Simulation summary

We ran r2SCAN on UIrGa₅ (space group P4/mmm, no. 123) and found that its average Bader charge of U is 1.25 e, its average Bader charge of Ir is -1.45 e and its average Bader charge of Ga is 0.04 e.